First-principles data

SevenNet-0 (machine-learned potential) predicts that Hf substituting for Nb (site 1 of 3) in Ta5Nb3C2N2 [P3m1] (1 in 12) has a substitution energy of -0.56 eV. DFT-PBEsol gives substitutional Pb on the Na site in Rb2Na2ThO4 [C2/m, monoclinic] (1 of 6 replaced) a substitution energy of 1.33 eV. DFT-HSE06 gives substitutional Pb on the Ti site in Ni3Sn-type Ti3In (1 of 18 replaced) (remark: doubtful: it includes the strain energy of another functional's geometry) a substitution energy of 0.77 eV. N12 predicts that substitutional W on the Cd site in Cu2CdSnTe4 [I-42m, tetragonal] (1 of 4 replaced) (remark: doubtful: it includes the strain energy of another functional's geometry) has a substitution energy of 3.38 eV.